Calculated properties

* strontium hexafluoroplumbate(IV) (#148): DFT (PBEsol) (remark: without LO-TO splitting) top optical phonon 500 cm⁻¹
* SiSb2Te4 (#166): rev-vdW-DF2 (remark: without LO-TO splitting) top optical phonon 220 cm⁻¹
* Mg-Pd-Ga compound MgPd2Ga (#63): DFT (PBEsol) (remark: without LO-TO splitting) top optical phonon 307 cm⁻¹
* KGaC2O6 (#148): DFT (PBEsol) (remark: without LO-TO splitting) top optical phonon 1404 cm⁻¹